Computed values

Calculations on Cu4ZnCdSn2S8 (C2, #5) with HSE yield a shortest distance from Sn to its first shell of neighbours of 2.406 Å and a longest distance from Sn to its first shell of neighbours of 2.435 Å.